DFT results

Task: estimate the DD-PBE0 on HSE06 geometries result for substitutional Os on the Ge site (OsGe) in tetragonal GeO₂ (charge +1, spin 3/2, about D2h symmetry, nucleus: Os with 6 O at 1.93 to 1.94 Å, part of the defect and with the most spin) (remark: the ground state is unsure).
Answer: net spin on the atom (in its Voronoi cell) 2.065 electrons

Q: What does r2SCAN molecular dynamics give for a struck B lattice atom in BN (hexagonal BN structure, bonded to 3 N, 192-atom cell at 0 K, at r2SCAN+rVV10's lattice, kicked along [-0.46 -0.54 1 -0.4], 46° from pointing at a bonded neighbour, on a line that passes 1.0 Å from the N atom 1.0 Å ahead, one trajectory after a recoil of 24.8 eV)?
A: The kinetic energy of the struck atom (at 2.14 fs) is 21.33 eV, the kinetic energy of the struck atom (at 3.22 fs) is 18.40 eV, the kinetic energy of the struck atom (at 4.95 fs) is 15.51 eV, the kinetic energy of the struck atom (at 6.88 fs) is 13.36 eV, the kinetic energy of the struck atom (at 10.43 fs) is 9.46 eV and the kinetic energy of the struck atom (at 15.55 fs) is 6.01 eV.

Task: estimate the ωB97M(2) with measured sublimation enthalpies result for the reaction Cu(hfac)(vtms)(g) + 1/2 N2H4(g) → Cu(s) + Hhfac(g) + vtms(g) + 1/2 NHNH(g) (Hhfac: hexafluoroacetylacetone (enol), hfac: hexafluoroacetylacetonate, vtms: vinyltrimethylsilane, SiC5H12) (remark: the same calculation in ωB97M-V missed its lab check).
Answer: reaction enthalpy at 298 K 0.96 eV

Task: estimate the DD-PBE0 on HSE06 geometries result for interstitial Ag (Agᵢ) in monoclinic HfO₂ (P2₁/c, #14) (charge 0, spin 1/2, about C1 symmetry, nucleus: O with 3 Hf at 2.03 to 2.15 Å, 2.56 Å from the atom with the most spin) (remark: this charge is never the stable one).
Answer: isotropic ¹⁷O hyperfine coupling a -11.5 MHz, axial ¹⁷O hyperfine coupling b (A∥ = a + 2b) -7.46 MHz and net spin on the atom (in its Voronoi cell) 0.057 electrons

Task: estimate the r²SCAN result for a Ga atom (with a share of the trapped electrons; neighbours O at 1.93, 2.03, 2.03 and 2.07 Å; nearest metal Ga at 2.60 Å; 1.21 Å from the defect) at an O vacancy with one H 3.7 Å away (charge -1; as H on metal; the missing O was bonded to 1 In, 1 Ga and 2 Zn; the metals nearest to the vacant site are Ga at 1.2 Å, Ga at 1.7 Å, Ga at 2.8 Å, Zn at 3.0 Å and In at 3.3 Å) in amorphous InGaZnO₄ quenched at 3 K/ps (remark: such values missed their lab check; a learned potential made the glass; it may ionize in a larger cell; metals trap two of the electrons, and in HSE06 such forms are almost never as stable as charge +1; the sign means little, as η is near 1).
Answer: quadrupole coupling C_Q of ⁷¹Ga -12.4 MHz and field-gradient asymmetry η 0.93

Task: estimate the RPBE on rescaled rev-vdW-DF2 geometries result for H substituting for one Rh atom at a depth of 4.0 Å in Rh(110) (H sits at the side of the vacancy, whose formation is included) (remark: the same calculation in rev-vdW-DF2 missed its lab check on pure metals).
Answer: substitution energy (H taken from gaseous ½ H2, Rh returned to solid Rh) 1.53 eV and segregation energy (from the like site 5.2 Å deep, negative if this site is favored) -0.01 eV

Task: estimate the r2SCAN+rVV10//rev-vdW-DF2 result for the reaction CHCHCCHCCH* + O* → CHCHCCHCC* + OH* on the Ir(100) surface (remark: the same calculation in rev-vdW-DF2 missed its lab check).
Answer: activation barrier from the separately adsorbed reactants 1.10 eV

Q: What does r²SCAN give for an In atom (bonded to 6 O; 3.32 Å from the defect) at an O vacancy holding one H (charge -1; as H on metal; the missing O was bonded to 1 In and 3 Zn; nearest metals In at 1.7 Å, Zn at 1.9 Å, Zn at 2.0 Å, Zn at 2.2 Å and Zn at 3.1 Å) in amorphous In-Zn mixed oxide with a molar In-to-Zn ratio of 1:3 (remark: such values missed their lab check, which had only other elements; a learned potential made the glass; it may ionize in a larger cell; metals trap two of the electrons, and in HSE06 such forms are almost never as stable as charge +1)?
A: The quadrupole coupling C_Q of ¹¹⁵In is 137 MHz and the field-gradient asymmetry η is 0.69.

Q: What does r2SCAN+rVV10//rev-vdW-DF2 give for the dissociation of adsorbed HCHO into adsorbed HCO and H on Si/Ti-terminated C54 TiSi₂(131) (a < b < c setting) (remark: the same calculation in rev-vdW-DF2 missed its lab check)?
A: The activation barrier from the adsorbed reactant is 0.83 eV and the energy of the transition state relative to the gas-phase reactant is -1.64 eV.

Q: What does HSE06-D3(BJ)//r2SCAN+rVV10 give for the reaction Zr(NMe2)* + F* + Ga(NMe2)3(g) → Zr(NMe2)2* + GaF(NMe2)2(g) at a top Zr atom (originally bonded to 6 F) on β-ZrF4(-111) (1.80 nm² cell) (remark: not checked against measurements; a state may be metastable)?
A: The reaction energy of the ligand's uptake is 0.52 eV.

Q: What does LAK on r2SCAN geometries give for an In atom (bonded to 5 O; 3.24 Å from the defect) at an O vacancy holding two H (charge +2; as one H on metal and a hydroxyl; the missing O was bonded to 2 In and 1 Zn; nearest metals Zn at 1.9 Å, In at 2.3 Å, In at 2.5 Å, Zn at 2.7 Å and In at 3.4 Å) in amorphous In-Zn oxide (In:Zn = 5:1) (remark: such values missed their lab check, which had only other elements; a learned potential made the glass)?
A: The quadrupole coupling C_Q of ¹¹⁵In is -169 MHz.

Task: estimate the GGA-PBEsol result for the band of the Si-O stretch of OH bonded to Si (mixed with the motion of the slab's own bonds; the higher in wavenumber of 2 such; one mode per cell) at the reacting site before the step O-HfCl3* + H2O → O-HfCl2(OH)* + HCl (earlier: HfCl4 binds at O-H and loses Cl as HCl) on SiO₂(101) (α-cristobalite, 4.9 single silanols/nm²) (1.6 nm² cell) (remark: not checked against measurements).
Answer: infrared intensity (per cell, field normal to the surface) 1.5 km/mol